Calculated properties

| Formula | Case | Method | Remark | Stable charge with the Fermi level at the VBM of 4H-SiC [e] | Stable charge with the Fermi level at the CBM of 4H-SiC [e] |
|---|---|---|---|---|---|
| C_i near the SiO$_2$/4H-SiC(0001) and (000-1) interfaces (structure model 3) | interface 1, SiO$_2$ against the Si face ((0001)) of 4H-SiC, 1.9 Å into the 4H-SiC, bonded to 1 C and 2 Si when charged +2, to 4 Si when charged -2 | TASK | one site in one model; shallow levels aren't counted; the defect moves or rebonds away from this site; its depth differs with its charge | 2 | -2 |